DFT results

According to r2SCAN, BaAlGe [P-6m2, No. 187] has an average volume per atom of 28 Å³ per atom.